Calculated properties

Crystal, Symmetry, lab value, Theory, Result
hexagonal BaCl₂, "P6̄2m, No. 189", BaCl2 (Pnma): formation enthalpy = -205.6 kcal/mol (298 K), r2SCAN+rVV10, formation energy -3.03 eV/atom
orthorhombic Hf₂O₉P₂, "Cmce, No. 64", -, r2SCAN, electron Frohlich coupling 4.68; electron polaron binding 370 meV; hole Frohlich coupling 6.09; mean longitudinal polar phonon 73 meV
monoclinic Fe₂Ba₂LiN₃, "C2/c, No. 15", -, r2SCAN, isochoric specific heat at 298 K 0.378 J/(g K)
monoclinic ordered CuGaSe₀.₅S₁.₅, "C2, No. 5", -, r2SCAN, highest polar longitudinal frequency 377 cm-1